compound, space group, system, functional, remark, result
interstitial H in amorphous In-Ga oxide (In:Ga = 2:1), -, "180-atom sample no. 8, Fermi level at the conduction band minimum, against ½H2", HISS, "a learned potential made the glass; the activation energy is too high, to judge by measurements", "combined formation (lowest) and long-range migration energy, E_f + Eb, in the +1 charge state 0.55 eV"
bare Cu(111), -, "ordered monolayer of the carboxylic acid C3H6O2 (R-COOH → RCOO* + ½ H2, R = ethyl), 3.64 molecules per nm², 1 per cell", rev-vdW-DF2, -, "average number of bonds between adsorbate and surface, Nb 2 per molecule; average O(molecule)–Cu(surface) bond distance 2.00 angstrom"
SiH2N(C(CH3)(NCH3))(CH3) adsorbed on Ru/Si-terminated CsCl-type RuSi(110), -, -, rev-vdW-DF2, this method missed its lab check, "formation energy relative to CH4(g), NH3(g), SiH4(g) and H2(g) 2.00 eV"
gaseous Al(OtBu)3, -, -, PBE0-D3(BJ), -, "d(Al-O), centre to ligand 1.683 angstrom; IAO partial charge of the central Al atom 1.41 e; QTAIM charge on the central Al 2.52 e"
(101) surface of α-cristobalite SiO2 with 4.9 OCH3 groups per nm², -, "band of the Si-O stretch of O bonded to C and Si (mixed with the motion of the slab's own bonds; O-C stretch of CH3 bonded to O; 8 modes per cell), 1.6 nm² surface cell", r2SCAN+rVV10, -, avg. bond length (stretching bonds) 1.619 angstrom; Cartesian interatomic force constant along the bond 26.8 eV/Å²
reaction Al(dmap)(CH3)2* → Al(dmap)(CH3)* + CH3* on Al/Ni-terminated NiAl(110), -, dmap: 1-dimethylamino-2-propoxide, rev-vdW-DF2, this method puts whole depositions too far uphill, reaction energy for separately adsorbed reactants and products -0.12 eV
"H2Se adsorbed on Si(100)-(2×1) with one OH and one H per dimer, all OH on the same side of the row", -, 0.85 intact molecules per nm², HSE06-D3//r2SCAN+rVV10, not checked against measurements, binding energy to the surface (negative if bound) -0.44 eV
aqueous oxidation of the Si-H bond of Si(SiH3)(PH2)(OH)-H (a cluster model of silicon with phosphorus) by HO2⁻, -, "extra explicit H2O: 3, etchant: 1 mol/L, reaction type: multistep oxidation", ωB97M-V/C-PCM//B3LYP-D4, "this method missed its lab check; probably too high, as this functional overestimates saddles with a long O-O bond", "ΔG‡ of TS2 for H transfer with O–H formation, Si–H cleavage and O–O cleavage at 25 °C, measured from the separated reactants 40.4 kJ/mol"
(0001) surface of β-Si3N4 with 6.0 OH and 6.0 NH groups per square nanometre, -, "bis(ethylcyclopentadienyl)ruthenium adsorbed on a full inhibitor layer of (dimethylamino)trimethylsilane (bound by SiMe3(NMe2) + H* → SiC3H9* + C2H7N; 2.0 per nm²), less one molecule per cell,, supercell area 1.50 nm², p_gas = 10 Pa", transition-state theory on r2SCAN+rVV10, not checked against measurements; the slab has a lower form; with estimated vibrations, "log10 of the equilibrium fractional coverage of the molecular (non-dissociated) precursor state at 250 °C, ignoring its reactions -4.5"
gas-phase reaction W(OEt)6 + H2O → W(OH)(OEt)5 + EtOH, -, -, r2SCAN-D4//PBE0-D3(BJ), not checked against measurements, enthalpy change of the reaction at 298 K 15.0 kJ/mol
low-density amorphous InGaZnO4 (5.53 g/cm³), -, "Ga atom (bonded to 4 O; 3.33 Å from the defect) at an O vacancy holding one H (charge -1; as H on metal; the missing O was bonded to 1 In and 2 Zn; nearest metals Zn at 1.2 Å, In at 1.9 Å, Zn at 2.1 Å, Ga at 3.1 Å and Zn at 3.7 Å)", r²SCAN, "such values missed their lab check; a learned potential made the glass; metals trap two of the electrons, and in HSE06 such forms are almost never as stable as charge +1; includes a lasting rearrangement of the glass; the sign means little, as η is near 1", ⁷¹Ga NMR quadrupolar coupling parameter C_Q -13.3 MHz; quadrupolar asymmetry 0.99
gas-phase dissociative electron attachment e⁻ + HfCp2Me2 → HfCpMe2⁻ + Cp, -, -, r2SCAN-D4//ωB97X-D3(BJ), not checked against measurements, thermodynamic energy threshold E_thr at 0 K 4.01 eV
a free-standing (100) film of 6 cation layers cut from antipolar orthorhombic (Pbca) ZrO2, -, "indexed on a 10.1 × 5.3 × 5.1 Å cell, with 2 × (O added as a peroxide) on each face per 27 Å² cell", r2SCAN+rVV10, not checked against measurements, "ECN of cation layer 1 from each surface, averaged over the two sides 6.5; ECN of cation layer 2 from each surface, averaged over the two sides 6.7; ECN of cation layer 3 from each surface, averaged over the two sides 6.8"
gas-phase dissociation InMe(acac)⁻ → InMe + acac⁻, -, acac: acetylacetonato, ωB97M-V//ωB97X-D3(BJ), not checked against measurements, 0 K dissociation energy 1.22 eV
Rh, "Fm-3m, cubic", "interstitial iodine atom, at 1 bar I2, assuming no compound formation", r2SCAN+rVV10 on rescaled r2SCAN geometries, "not checked against measurements; the small cell strains the interstitial, raising its energy", log10 of the iodine solubility (atoms per host atom) at 100 °C -119.4; log10 of the iodine solubility (atoms per host atom) at 400 °C -68.1; log10 of the iodine solubility (atoms per host atom) at 800 °C -44.3
an isolated pair of neutral Si and Os atoms, -, "lowest electronic state found, head-on collision, by centre-of-mass energy", scalar-relativistic PBE0, not checked against measurements, r_min at 300 eV 0.800 angstrom; r_min at 1000 eV 0.567 angstrom; r_min at 3000 eV 0.3976 angstrom
3C-SiC, "F-43m, cubic", "palladium dopant on a carbon site, defect charge +2, concentration 1e20 cm⁻³, carrier-phonon scattering not included", r2SCAN + T-matrix and Boltzmann transport, this method missed its lab check on dopants that give free carriers; may not be converged in the phonon mesh, lattice thermal conductivity at 300 K with defect scattering from the mass difference only 203 W/m·K
hydroxylated (001)-oriented monoclinic HfO2 surface with 7.6 × 10¹⁴ bridging OH/cm², -, "band of the symmetric C-H stretch of CH3 bonded to Si (3 modes per cell) at the reacting site after the step O-H* + SiMe3(NMe2) → O-SiMe3* + HNMe2, 1.1 nm² surface cell", PBEsol, not checked against measurements; the product may have lower forms, IR intensity per cell with the field normal to the surface 1.1 km/mol
amorphous Al2O3 with 7.2×10¹⁴ OH/cm², -, "reaction [C5HF6O2]* + MoCl5 → Cl* + [C5HF6O2]MoCl4 at a full inhibitor layer of hexafluoroacetylacetone (enol) (bound by Hhfac + OH* → C5HO2F6* + H2O; 2.7 per nm²), less one molecule per cell,, surface cell area 1.11 nm²", r2SCAN+rVV10, "not checked against measurements; from a constrained structure, not a true saddle; one patch of a glass that a learned potential made; the slab has a lower form; the true top may be higher", transition-state energy relative to the separated reactants 0.47 eV; reaction barrier from the adsorbed state 1.49 eV
In-Zn-O in the amorphous phase (In:Zn at. ratio 1:2), -, "O atom (of a hydroxyl; neighbours Zn at 2.00 Å (which has 4 O), In at 2.17 Å (6 O), In at 2.24 Å (6 O); H at 1.020 Å; 1.02 Å from the defect) at interstitial H (charge +1; as a hydroxyl; nearest metals Zn at 2.3 Å, Zn at 2.4 Å, In at 2.4 Å, Zn at 2.4 Å and In at 2.8 Å)", HSE06 on r2SCAN geometries, "such values missed their lab check; a learned potential made the glass; the sign means little, as η is near 1", ¹⁷O NMR quadrupolar coupling parameter C_Q -3.19 MHz; quadrupolar asymmetry 0.92
"Mo(110) surface carrying 14.3 adsorbed fluorine atoms per nm², with no termination before adsorption", -, "removal of one surface atom as MoF4(g), 0.84 nm² supercell", rev-vdW-DF2//r2SCAN+rVV10, not checked against measurements; an upper bound, "ΔE_rem (minimum over sites found, any ligands supplied by the surface) 5.82 eV"
zinc-blende GeSi, -, magnesium dopant on a germanium site, r2SCAN with HSE06 band edges, -, (2−/−) CTL above the VBM 0.76 eV; (2−/−) CTL below the CBM 0.33 eV
"gallium and tantalum co-doped Hf0.5Zr0.5O2, monoclinic P21/c polymorph, 6.25% and 6.25% of cation sites respectively", -, "fully relaxed, single Hf14Zr14Ga2Ta2O64 SQS", r2SCAN+rVV10, -, "Z*(Ga), mean 3.67 e; Z*(Hf), mean 5.18 e; Z*(Zr), mean 5.26 e; Z*(Ta), mean 6.29 e; Z*(O), mean -2.59 e"
interstitial oxygen near the interface between amorphous HfO2 and the underlying amorphous InGaZn4O7, -, "depth of 1.2 Å in amorphous HfO2 from interface 1, 2 O neighbor(s) in charge state +2, 2 Hf and 1 Zn neighbor(s) in charge state -2", TASK, one site in one model; a metastable level in HSE06; the glass itself may hold the carrier; the defect moves or rebonds away from this site; the same calculation in HSE06 missed its lab check, defect level (0/-1) above EV of a-InGaZn4O7 0.93 eV
a-InGaZnO (In:Ga:Zn = 5:1:3), -, "Zn atom (neighbours O at 1.93, 2.02 and 2.06 Å; H at 1.64 Å; nearest metal Zn at 2.74 Å; 1.64 Å from the defect) at an O vacancy holding one H (charge +1; as H on metal; the missing O was bonded to 2 In and 2 Zn; nearest metals Zn at 1.7 Å, In at 2.5 Å, In at 2.7 Å, Zn at 2.8 Å and Ga at 3.1 Å)", r²SCAN, "not checked against measurements; a learned potential made the glass; includes a lasting rearrangement of the glass; without the cell's charged background, about 0.2 eV higher per unit of positive charge; with the core hole its sign may differ", "initial-state Zn 1s core-level binding energy shift relative to the Zn average in the defect-free film 0.76 eV; Zn 1s BE shift (initial state only, same atom, defective minus pristine) 0.54 eV"
reaction SnH2(NH2)2(g) → SnH2(NH2)(g) + NH2(g), -, -, ωB97M-V//ωB97X-D3(BJ), not checked against measurements, bond dissociation energy at 0 K 3.13 eV
"tetragonal (P42/nmc) HfO2 with Si on 12.5% of the cation sites, the dopants occupying adjacent cation planes in turn, normal to the c axis of the polar phase", -, "no applied stress or strain, modeled with a Hf28Si4O64 cell", PBEsol, "the same calculation in r2SCAN+rVV10 missed its lab check; the tetragonal cell is distorted, and is tetragonal only on average", energy relative to the antipolar Pbca phase -116.8 meV per formula unit
polar orthorhombic HfO2 (space group 29) with a cation-site Ti fraction of 6.25%, -, "biaxially strained (+3%) (111) film, single Hf30Ti2O64 SQS, coherent polarization reversal by exchange of the polar and nonpolar spacer layers", HSE06 on r2SCAN+rVV10 geometries, -, calculated VBM–CBM gap (at the transition state) 5.10 eV
perovskite polymorph of SrTiO3, -, "epitaxial (001) film, -2% in-plane biaxial strain, I4cm symmetry, axes apc ≤ bpc", r2SCAN+rVV10, "this method missed its lab check; the cell is polar, so this may be a frozen ferroelectric's response; r2SCAN+rVV10 missed a lab check of how strain shifts anatase's soft mode; omits the quantum motion that keeps real SrTiO3 non-polar", soft-mode wavenumber along a 150 cm-1; soft phonon frequency for polarization along b 150 cm-1; wavenumber of the soft transverse optical phonon polarised along c 137 cm-1; fraction of the a-axis ionic permittivity due to the soft mode 0.38; ratio of the soft-mode dielectric strength to the ionic permittivity along b 0.38; relative weight of the soft mode in the phonon part of the permittivity (E ∥ c) 0.28
bare (110) face of tungsten, -, "tetrakis(ethylmethylamido)hafnium adsorbed on a full inhibitor layer of pyridine (bound by pyridine → C5H4N* + ½ H2; 4.7 per nm²), less one molecule per cell,, surface cell area 1.48 nm²", transition-state theory on optB88-vdW//r2SCAN+rVV10, not checked against measurements; with estimated vibrations, "kB T² d ln k_des/dT for molecular desorption at 250 °C 1.04 eV; log10[k_des,mol (s⁻¹)] at 150 °C 8.1; log10[k_des,mol (s⁻¹)] at 250 °C 10.5; log10[k_des,mol (s⁻¹)] at 350 °C 12.0"
amorphous In-Ga oxide (In:Ga = 1:1), -, "Ga atom (bonded to 4 O; to 5 O without the defect; 2.34 Å from the defect) at interstitial H (charge +1; as a hydroxyl; nearest metals Ga at 2.3 Å, Ga at 2.3 Å, Ga at 2.5 Å, Ga at 2.9 Å and In at 3.2 Å)", r²SCAN, "not checked against measurements; a learned potential made the glass; without the cell's charged background, about 0.2 eV higher per unit of positive charge; with the core hole its sign may differ", "initial-state Ga 1s core-level binding energy shift relative to the Ga average in the defect-free film 0.19 eV; Ga 1s BE shift (initial state only, same atom, defective minus pristine) 0.45 eV"
diffusion of the Sc self-interstitial along the Σ11 (113)[1-10] symmetric tilt grain boundary in L12 Al3Sc, -, -, r²SCAN, "not checked against measurements; a path might leave an antisite behind; may depend on the cell's width; the defect's lowest form includes an antisite, and might come apart", "excess migration barrier over bulk for the easiest direction 0.80 eV; migration barrier in the easiest direction minus the bulk's, plus the segregation energy -1.30 eV"